{"compound": "Ge on W's site in amorphous W39Si23N38", "system": "mean over sites", "method": "DFT-r2SCAN", "remark": "not checked against measurements; a learned potential made the glass; other atoms move most in some hops; some hops don't start from their lowest state; some hops end in hardly any well; some hops differ from the host atom's; sites were chosen for an easy hop of the host's atom", "difference in vacancy-mediated diffusion activation energy from W self-diffusion, taken as barrier difference less vacancy binding energy [eV]": -1.23}